First-principles data

Ti₃Cd in P6₃/mmc, hexagonal by DFT-PBEsol (remark: doubtful) -> room-temperature resistivity 126.1 μΩ-cm
Sc3Ru2Si in P4/mmm, on the lattice of Sc3Ru2Ga by DFT-r2SCAN -> room-temperature resistivity 9.7 μΩ-cm
MoNi₂Al in P4/mmm, tetragonal by DFT-PBEsol -> room-temperature resistivity 18.9 μΩ-cm
TiNiCuAl in P-6m2, on the lattice of ZrNiCuAl by DFT-PBEsol -> room-temperature resistivity 76.2 μΩ-cm
Hf2V2W3 in R-3m by DFT-PBEsol -> room-temperature resistivity 35.3 μΩ-cm
ScZr₃ in Pmm2, orthorhombic, with the lattice vectors of YZr₃ by DFT-PBEsol -> room-temperature resistivity 63.4 μΩ-cm
RuCu₂ in Immm, orthorhombic by DFT-r2SCAN -> room-temperature resistivity 12.8 μΩ-cm
RuB in I4₁md, tetragonal by DFT-PBEsol -> room-temperature resistivity 25.2 μΩ-cm
Ag3Al in R-3m by DFT-PBEsol -> room-temperature resistivity 5.1 μΩ-cm; vs lab value: Ag3Al (P4332): resistivity 36.4 μΩ cm (298 K)
PdCuS₂ in Pmna, orthorhombic by DFT-PBEsol -> room-temperature resistivity 31.5 μΩ-cm
WTiSiGe₃ in C2, monoclinic by DFT-PBEsol -> room-temperature resistivity 45.9 μΩ-cm
Sr₂Cu₂Ag in Immm, orthorhombic by DFT-PBEsol -> room-temperature resistivity 24.2 μΩ-cm
Nb₂TaMo in Cmm2, orthorhombic by DFT-r2SCAN -> room-temperature resistivity 13.6 μΩ-cm
Y2Hf2GeSi in P4mm by DFT-r2SCAN -> room-temperature resistivity 57.5 μΩ-cm
Ti2NbAl9 in Fmmm by DFT-r2SCAN -> room-temperature resistivity 15.2 μΩ-cm
CaZnSi in I4₁md, tetragonal by DFT-PBEsol -> room-temperature resistivity 44.0 μΩ-cm
Ru₄Zn₂SnGe in P4/mmm, tetragonal by DFT-r2SCAN -> room-temperature resistivity 16.5 μΩ-cm
SrMgZnAl₂ in I4̄m2, tetragonal, with the lattice vectors of SrMgZnGa₂ by DFT-r2SCAN -> room-temperature resistivity 12.7 μΩ-cm
Ta₃MoGeP₃ in Amm2, orthorhombic by DFT-r2SCAN -> room-temperature resistivity 37.9 μΩ-cm
WMoRu₃Ag₃ in Amm2, orthorhombic by DFT-PBEsol -> room-temperature resistivity 47.7 μΩ-cm
AlHfZn in I4mm, tetragonal, with the lattice vectors of MgHfZn by DFT-PBEsol -> room-temperature resistivity 31.8 μΩ-cm
WRu in Cmmm, orthorhombic by DFT-r2SCAN -> room-temperature resistivity 15.4 μΩ-cm
Ta5VCN5 in P3m1 by DFT-r2SCAN -> room-temperature resistivity 25.9 μΩ-cm
Cu₂STe in P4̄m2, tetragonal, +2.4% biaxial (100) strain at constant perpendicular cell length by DFT-PBEsol -> room-temperature resistivity 25.1 μΩ-cm
LaY₂Al₉ in R3̄m, rhombohedral by DFT-PBEsol -> room-temperature resistivity 33.7 μΩ-cm
MgZrCu in P4/nmm by DFT-PBEsol -> room-temperature resistivity 17.7 μΩ-cm
Y₂GaTe in R3̄m, rhombohedral, with the lattice vectors of La₂GaTe by DFT-r2SCAN -> room-temperature resistivity 87.7 μΩ-cm
CaCu₂Si in P6₃/mmc, hexagonal by DFT-r2SCAN -> room-temperature resistivity 12.3 μΩ-cm
NbVMo in P3m1, trigonal by DFT-r2SCAN -> room-temperature resistivity 14.2 μΩ-cm
Co₂HfSi₂ in I4/mmm, tetragonal, +3% biaxial (100) strain at constant perpendicular cell length by DFT-PBEsol -> room-temperature resistivity 16.0 μΩ-cm
VW₃N₄ in Amm2, orthorhombic, with the lattice vectors of TaW₃N₄ by DFT-PBEsol -> room-temperature resistivity 25.5 μΩ-cm
NiCuIn₄ in P4/mmm, tetragonal by DFT-r2SCAN -> room-temperature resistivity 5.3 μΩ-cm